DFT results

Within r²SCAN, W6Ni7Be16 in Fm-3m (no spin) is found to have an atomic volume of 9.9 Å3/atom.
Within r2SCAN+rVV10, ZnBe$_{2}$Se$_{3}$ in #36 is found to have a total magnetic moment per atom of 0.00 μB per atom.